Simulation summary

HSE06-D3(BJ) on r²SCAN+rVV10 geometries predicts that PtSSe(S-Pt-Se)/ZrS$_{2}$ in AbC CbA stacking, PtSSe on top and its atoms listed from the bottom (bottom-up stacking notation, uppercase anions, strained into a commensurate 1×1 cell) (remark: not checked against measurements; sensitive to the layer spacing, which this method didn't relax) has an energy relative to AbC AcB stacking of 128.33 meV per unit cell.
r²SCAN+rVV10 predicts that SnSSe over ZrS$_{2}$ (S, Sn and Se planes from the bottom up) at the AbC AcB/AbC BaC midpoint stacking (bottom-up stacking notation, uppercase anions, strained into a commensurate 1×1 cell) (remark: not checked against measurements) has an energy relative to AbC AcB stacking of 18.92 meV per unit cell, an interlayer spacing between the facing atomic planes of 3.156 Å and an electrostatic potential step (vacuum above minus below) of 317.5 mV.
optB86b-vdW predicts that a bilayer of HfSSe (Se-Hf-S from the bottom) on HfS2 midway between AbC AcB and AbC BaC stacking (sites lettered from the bottom, anions in capitals, strained to a common lattice) (remark: not checked against measurements; sensitive to the choice of valence shells) has an energy relative to AbC AcB stacking of 13.59 meV per unit cell and an interlayer spacing between the facing atomic planes of 3.164 Å.
LDA predicts that a bilayer of PtSSe (Se-Pt-S from the bottom) on PtSSe (S-Pt-Se from the bottom) midway between AbC AcB and AbC BaC stacking (stacking listed bottom to top, anions in uppercase) (remark: not checked against measurements) has an energy relative to AbC AcB stacking of 30.65 meV per unit cell and an interlayer spacing between the facing atomic planes of 2.942 Å.
r²SCAN+rVV10 gives HfSSe over HfSe$_{2}$ (Se, Hf and S planes from the bottom up) at the AbC AcB/AbC BaC midpoint stacking (bottom-up stacking notation, uppercase anions, strained into a commensurate 1×1 cell) (remark: not checked against measurements) an energy relative to AbC AcB stacking of 13.68 meV per unit cell, an interlayer spacing between the facing atomic planes of 3.293 Å and an electrostatic potential step (vacuum above minus below) of 67.7 mV.
LDA predicts that ZrSSe over PtSe$_{2}$ (Se, Zr and S planes from the bottom up) at the AbC AcB/AbC BaC midpoint stacking (bottom-up stacking notation, uppercase anions, strained into a commensurate 1×1 cell) (remark: not checked against measurements; rough, as the gap is nearly or fully closed) has an energy relative to AbC AcB stacking of 6.57 meV per unit cell, an interlayer spacing between the facing atomic planes of 2.965 Å and an electrostatic potential step (vacuum above minus below) of 34.5 mV.
r²SCAN+rVV10 predicts that an antiparallel bilayer of CdI2-type ZnBr2 on SnS2 with its upper layer shifted 1/6 of the cell's long diagonal from AbC CbA stacking (commensurate cell strained to a common lattice, A/B/C lettering from the lowest plane up, upper case for anions, AbC AcB at a shift of 1/3) (remark: not checked against measurements) has an energy relative to AbC AcB stacking of 38.41 meV per unit cell, an interlayer spacing between the facing atomic planes of 3.558 Å and an electrostatic potential step (vacuum above minus below) of 43.4 mV.
r²SCAN+rVV10 predicts that an antiparallel bilayer of CdI2-type ZnBr2 on ZrS2 in AbC CbA stacking (sites lettered from the bottom, anions in capitals, strained to a common lattice) (remark: not checked against measurements) has an energy relative to AbC AcB stacking of 62.07 meV per unit cell, an interlayer spacing between the facing atomic planes of 3.715 Å and an electrostatic potential step (vacuum above minus below) of 90.9 mV.